hybrid DFT (HSE06) run on K4PdP2S8 (space group P-1) finished: mean atomic volume = 28 Å³ per atom
TPSS run on Mn2N (dimanganese nitride) (space group No. 194), (0001)-plane biaxial strain: +1.2% finished: mean atomic volume = 9 Å³ per atom
TM run on MgZn6O7 (space group No. 44) (remark: doubtful: it includes the strain energy of another functional's geometry) finished: formation energy per atom = -1.6 eV atom⁻¹
LDA+SOC run on LaZnCd (space group No. 194) finished: DOS within ~0.4 eV of E_F = 0.883 states/eV per atom
r²SCAN+D3(BJ) run on TaPt2S3Se3 (space group No. 156), under uniaxial strain of -1.6% in the [1-100] direction finished: a-axis length = 3.524 Å, cell length c = 16.97 Å, density = 8.141 g/cm^3, nearest-neighbor distance averaged over all atoms = 2.452 Å, shortest Pt–neighbor distance in the first coordination shell = 2.389 Å, longest Pt bond length in the first coordination shell = 2.473 Å
DFT (PBEsol) run on GaAlNP (space group No. 31) (remark: without LO-TO splitting) finished: ω_max(Γ) = 647 cm^-1
AM05 run on Cs2SN2 (space group No. 166) finished: elastic constant C13 = 9.32 GPa, elastic constant C33 = 33.52 GPa, elastic constant C44 = 9.87 GPa, polycrystalline Poisson's ratio ν (Hill average) = 0.261, aggregate compressional wave velocity V_P = 2.806 km/s, polycrystalline transverse sound velocity = 1.596 km/s
DFT (r2SCAN) run on Bi2Pt (space group Fm-3m) finished: DOS within ~0.2 eV of E_F = 0.342 states/eV per atom, Hill-averaged shear modulus G_H = 24.83 GPa, aggregate Young's modulus Y (VRH) = 68.47 GPa, elastic constant C11 = 151.8 GPa, elastic constant C12 = 65.24 GPa, elastic constant C44 = 16.81 GPa
DFT (r2SCAN) run on La2GeMoO8 (space group No. 82), (001)-plane biaxial strain: +2.4% finished: mean atomic volume = 14 Å³ per atom
DFT (PBEsol) run on Pb4Zn2Se5Te (space group P-3m1) finished: formation energy per atom = -0.4 eV atom⁻¹
DFT (PBEsol) run on Cs4RbCuO2Te (space group No. 123), lattice fixed to that of Cs4RbCuO2Se (remark: without LO-TO splitting) finished: ω_max(Γ) = 625 cm^-1
LC-ωPBE run on Al4InNPAs3 (space group No. 8) finished: theoretical energy gap = 6.0 eV
EV93 run on Hf2PtSSe5 (space group No. 156) finished: m_e* = 0.52 m_0
DFT (r2SCAN) run on BaMg4Ge3 (space group No. 123) finished: elastic constant C33 = 100.6 GPa, elastic constant C44 = 47.28 GPa, polycrystalline Poisson's ratio ν (Hill average) = 0.167, aggregate compressional wave velocity V_P = 5.279 km/s, polycrystalline transverse sound velocity = 3.337 km/s, elastic Debye temperature θ_D = 382.5 K
DFT (PBEsol) run on stishovite (silicon(IV) oxide) (space group No. 136) finished: relative energy vs. the P3121 polymorph = 59.09 meV atom⁻¹
optB86b-vdW run on Au2ZrAl (space group No. 123), lattice fixed to that of Au2AgAl (remark: doubtful) finished: DOS within ~0.2 eV of E_F = 0.651 states/eV per atom, Fermi-surface average of v_F = 5.321 10⁵ m/s
SevenNet-0 (machine-learned potential) run on SnTe3 (space group No. 123) finished: mean atomic volume = 33 Å³ per atom
mBEEF run on HfZrMoRh (space group No. 99), at 6 GPa finished: mean atomic volume = 17 Å³ per atom
LC-ωPBE run on CdSiSb2 (space group No. 122) finished: theoretical direct band gap = 5.078 eV
DFT (PBEsol) run on CdTl4Sb4Se (space group R3m) (remark: without LO-TO splitting) finished: ω_max(Γ) = 157 cm^-1
DFT (PBEsol) run on ZrTi2AgN (space group No. 123) finished: bulk modulus K = 172 GPa
RPA@r²SCAN run on AuCd-type MoPt (remark: doubtful: it includes the strain energy of another functional's geometry) finished: formation energy per atom = -0.4 eV atom⁻¹
r²SCAN+D3(BJ)-ATM run on Bi3AsS3Te3 (space group No. 6) finished: formation energy per atom = -0.3 eV atom⁻¹
hybrid DFT (HSE06) run on Mg4S2SeTe (space group No. 160) finished: theoretical energy gap = 2.2 eV
AM05 run on BeZnTe2 (space group No. 31) (remark: doubtful: it includes the strain energy of another functional's geometry) finished: formation energy per atom = -0.4 eV atom⁻¹
DFT (PBEsol) run on ordered Hf0.5Ti0.5Ge2 (space group No. 38), (001)-plane biaxial strain: +2.4% (remark: without LO-TO splitting) finished: ω_max(Γ) = 235 cm^-1
DFT (PBEsol) run on NaLi3Sn2O6 (space group No. 1) finished: formation energy per atom = -1.8 eV atom⁻¹
DFT (r2SCAN) run on Y2Mn2CoCuGe4 (space group No. 21) finished: theoretical energy gap = 0.0 eV
DFT (r2SCAN) run on In5AlP4As2 (space group P3m1) finished: a-axis length = 4.163 Å, cell length c = 20.55 Å, density = 4.710 g/cm^3, nearest-neighbor distance averaged over all atoms = 2.526 Å
TM run on HfTaAg (space group No. 129) finished: mean atomic volume = 19 Å³ per atom
hybrid DFT (HSE06) run on Ba4SnSiO8 (space group Pm) finished: maximum zone-centre phonon frequency ω_max of the modelled cell = 881.6 cm^-1
DFT (PBEsol) run on Ca2AlTaO6 (space group No. 148) finished: static relative permittivity = 46; vs observed: Ca(Al0.5Ta0.5)O3 (alloy, perovskite, P21/c): static permittivity 20 (ceramic, microwave frequency)